Calculated properties

Crystal	Theory	Remark	Result
Sn(100) on Ti-ended PbTiO3(100) (tetragonal perovskite structure)	r²SCAN+rVV10 with HSE06 band edges	-	barrier height Φ_Bn 0.83 eV
P63/mmc Co(0001) on Pmc21 InGaN2(010) [wurtzite (10-10)]	r²SCAN+rVV10 with HSE06 band edges	this method failed a lab check: a barrier's change between two metals on one substrate	barrier height Φ_Bn -0.01 eV; barrier height Φ_Bp 1.60 eV
Si with an a-Ta0.6P0.4O2.5 overlayer	r²SCAN with hybrid band edges	a learned potential made the glass; this method failed its lab check	conduction band discontinuity (barrier for electrons) 1.195 eV; valence band discontinuity (barrier for holes) 3.993 eV
interface between La4Rh3 and AlAs(001)	r²SCAN with HSE06 band edges	this method failed its lab check	barrier height Φ_Bn 0.37 eV; barrier height Φ_Bp 1.63 eV
tetragonal In(101) on tetragonal NbO2(100)	r²SCAN+rVV10 with HSE06 band edges	this method failed a lab check: a barrier's change between two metals on one substrate	barrier height Φ_Bn 0.41 eV; barrier height Φ_Bp 1.11 eV
Co(0001)/TiS3 monolayer	r²SCAN+rVV10 with HSE06 band edges	the sheet didn't stay whole; this method failed a lab check: a barrier's change between two contacts, against spectra	barrier height Φ_Bn 0.143 eV; barrier height Φ_Bp 0.972 eV
InP3 on SiGe(001)	r²SCAN with HSE06 band edges	this method failed its lab check	barrier height Φ_Bn 1.04 eV; barrier height Φ_Bp 0.00 eV
4H-SiC with an a-Al0.6In0.4O1.29N0.14 overlayer	r²SCAN with hybrid band edges	a learned potential made the glass; this method failed a lab check: barrier for electrons	conduction band discontinuity (barrier for electrons) -1.008 eV